Calculated properties

compound & space group & theory & remark & max. phonon frequency [1/cm] \\
\hline
Ag$_2$TeO$_4$ & C2/m, #12 & r²SCAN & may be too low, without LO-TO splitting & 736 \\